When the (001) surface of In2AsP [P-4m2] (ending in half a plane of In over P, from the bulk band edges) is calculated with r2SCAN+rVV10, the ionization potential is 4.90 eV.

We ran HSE on a K3Na(SO4)2(11-20) slab [P-3m1, #164] (terminated by 2 O over K3NaS2O4, from the bulk band edges) and found that its ionization potential is 7.71 eV.

When a SrLaAgTe3(010) slab [Cmcm, #63] (terminated by Sr over 2 Te, from the bulk band edges) is calculated with r2SCAN+rVV10, the ionization potential is 3.85 eV.

When the (110) surface of Cu2Al2Se3S [C2] (ending in Se over Al and Se, from the bulk band edges) is calculated with r²SCAN, the ionization potential is 5.61 eV.